Simulation summary

Task: estimate the r2SCAN meta-GGA result for ScPtAlSi (space group C2/m) (remark: metallic, and in good metals electrons carry most of the heat).
Answer: bulk over shear modulus 1.94, longitudinal sound speed 5.69 km/s, transverse sound speed 3.15 km/s, mean sound speed 3.50 km/s, Debye temperature 411 K and minimum lattice thermal conductivity 1.0 W/(m K)

Q: What does r2SCAN meta-GGA give for HfCoIr (space group Imma) (remark: metallic, and in good metals electrons carry most of the heat)?
A: The bulk over shear modulus is 2.24, the longitudinal sound speed is 4.77 km/s, the transverse sound speed is 2.52 km/s, the mean sound speed is 2.82 km/s, the Debye temperature is 339 K and the minimum lattice thermal conductivity is 0.89 W/(m K).